Calculated properties

We ran r2SCAN molecular dynamics on the recoil ejection of H2O from the surface of α-quartz SiO₂ (0001) face, 9.7 geminal silanols per square nanometre, after adding 1.4 HF units per square nanometre (0.7655 eV recoil of H₂O as a whole along the outward surface normal, no covalent bonds to the surface, H outermost, 1.44 nm² cell, 0 K, single trajectory) (remark: may be off, as the trajectory didn't conserve energy well) and found that its force pulling the H2O back (at 19.3 fs) is 0.33 eV/Å, its force pulling the H2O back (at 38.8 fs) is 0.32 eV/Å, its force pulling the H2O back (at 62.8 fs) is 0.23 eV/Å and its force pulling the H2O back (at 91.3 fs) is 0.12 eV/Å.